Computed values

Within MEAM (force field), the (110) Co1 Cu2 surface (space group #139) (8.7 Å film) is found to have an E_surf of 1.57 J m-2.
Within PET-OMat-S (machine-learned potential), the (100) surface of InAl2P2As (space group Imm2) (4.0 Å film) is found to have an E_surf of 0.57 J m-2.
Within PBE, the (010) surface of TiIrO4 (space group Cmmm) (9.8 Å film) is found to have an E_surf of 0.85 J m-2.
the (010) Cd2 Pb3 Se5 surface (space group #12) (12.0 Å film) was studied in PBEsol, where its E_surf equals 0.23 J m-2.